Q: What does HSE06 give for LaPdZn [P31m]?
A: The average DOS within approximately ±0.4 eV of the Fermi level is 0.567 states/eV per atom.

Q: What does HISS give for Au substituting for Rh in SrRhZnIn [R3m] (1 in 8)?
A: The average DOS within approximately ±0.4 eV of the Fermi level is 0.442 states/eV per atom.

Q: What does PBEsol give for neutral In on the Y site in AgAuIn3PtY3 [P3] (27-atom cell)?
A: The average DOS within approximately ±0.4 eV of the Fermi level is 0.421 states/eV per atom.

Task: estimate the r2SCAN result for Ga2RhSr6 [P31m].
Answer: average DOS within approximately ±0.4 eV of the Fermi level 0.681 states/eV per atom

Task: estimate the PBEsol result for a neutral W vacancy in a sheet of TaWS3Se (36-atom cell).
Answer: average DOS within approximately ±0.4 eV of the Fermi level 0.471 states/eV per atom

Q: What does vdW-DF2 give for Y substituting for Mn in AlB2-type MnB2 [P6/mmm] (1 in 8)?
A: The average DOS within approximately ±0.4 eV of the Fermi level is 0.398 states/eV per atom, the near-EF spin polarization is 6.75 %, the net spin magnetic moment per cell is 2.736 μ_B and the maximum atom-resolved spin moment is 2.394 μ_B.

Q: What does r2SCAN give for a neutral O interstitial in K3Nb2O9Ti [P-3m1] (30-atom cell)?
A: The average DOS within approximately ±0.4 eV of the Fermi level is 0.000 states/eV per atom.

Q: What does SCAN+rVV10 give for a neutral missing Ir atom in Cu4IrNb [F-43m] (24-atom cell)?
A: The average DOS within approximately ±0.4 eV of the Fermi level is 0.447 states/eV per atom.

Task: estimate the HLE17 result for Hf2GaAs3 [P-4m2].
Answer: average DOS within approximately ±0.4 eV of the Fermi level 0.394 states/eV per atom

Task: estimate the r2SCAN+SOC result for Au substituting for Ag (site 2 of 3) in Co5Ag3 [P3m1] (16.7% Au).
Answer: average DOS within approximately ±0.4 eV of the Fermi level 0.733 states/eV per atom, net spin magnetic moment per cell 18.79 μ_B, maximum atom-resolved spin moment 2.055 μ_B and magnitude of the largest atomic orbital magnetic moment 0.106 μ_B

Task: estimate the r2SCAN result for C4Ta3Zr [Pmmm].
Answer: average DOS within approximately ±0.4 eV of the Fermi level 0.306 states/eV per atom

Q: What does PBEsol give for a substitutional Na impurity at the Sr site in cubic perovskite FeO3Sr (1 in 7)?
A: The average DOS within approximately ±0.4 eV of the Fermi level is 0.242 states/eV per atom, the near-EF spin polarization is -27.84 %, the net spin magnetic moment per cell is 23.68 μ_B and the maximum atom-resolved spin moment is 2.642 μ_B.

Task: estimate the HSE12s result for Cu3Ni4Ti [Fmmm].
Answer: average DOS within approximately ±0.4 eV of the Fermi level 0.370 states/eV per atom

Q: What does r2SCAN give for Ag3Al4Co2Cu [Amm2]?
A: The average DOS within approximately ±0.4 eV of the Fermi level is 0.445 states/eV per atom, the near-EF spin polarization is -25.88 % and the maximum atom-resolved spin moment is 1.994 μ_B.

Q: What does PBEsol give for Ba3Hf2O9Y [P-3m1]?
A: The average DOS within approximately ±0.4 eV of the Fermi level is 0.700 states/eV per atom, the Voigt–Reuss–Hill shear modulus is 76.95 GPa, the E_Hill is 195.0 GPa, the elastic stiffness c11 is 237.7 GPa, the elastic stiffness c12 is 82.96 GPa and the elastic stiffness c13 is 98.52 GPa.

Q: What does LDA give for As4InSiZn2 [Fmm2]?
A: The average DOS within approximately ±0.4 eV of the Fermi level is 0.387 states/eV per atom.

Task: estimate the rVV10 result for a substitutional Mo impurity at the Fe site in Fe2Nb [Fd-3m] (1 in 16).
Answer: average DOS within approximately ±0.4 eV of the Fermi level 1.320 states/eV per atom, near-EF spin polarization -4.26 %, net spin magnetic moment per cell 11.32 μ_B and maximum atom-resolved spin moment 1.017 μ_B

Q: What does N12 give for a substitutional Sn impurity at the Al site in AlAu [P-6m2] (1 in 12)?
A: The average DOS within approximately ±0.4 eV of the Fermi level is 0.279 states/eV per atom.

Task: estimate the PBEsol result for a substitutional Ta impurity at the Nb site in AlCoNb [I4mm] (1 in 9).
Answer: average DOS within approximately ±0.4 eV of the Fermi level 0.858 states/eV per atom, near-EF spin polarization -0.50 %, net spin magnetic moment per cell 0.430 μ_B and maximum atom-resolved spin moment 0.055 μ_B

Q: What does r2SCAN+rVV10 give for RhSn2 [I4/mcm]?
A: The average DOS within approximately ±0.4 eV of the Fermi level is 0.345 states/eV per atom.

Task: estimate the MS1 result for CuPdZn2 [Fm-3m].
Answer: average DOS within approximately ±0.4 eV of the Fermi level 0.309 states/eV per atom

Task: estimate the SG4 result for a neutral missing Al atom (site 4 of 4) in Al5Fe [P21/m] (36-atom cell).
Answer: average DOS within approximately ±0.4 eV of the Fermi level 0.421 states/eV per atom

Task: estimate the r2SCAN+D3(BJ) result for Zr2SiAsTe2 [P-4m2].
Answer: average DOS within approximately ±0.4 eV of the Fermi level 0.247 states/eV per atom

Q: What does vdW-DF2 give for TaWMo3 [I4mm]?
A: The average DOS within approximately ±0.4 eV of the Fermi level is 0.464 states/eV per atom.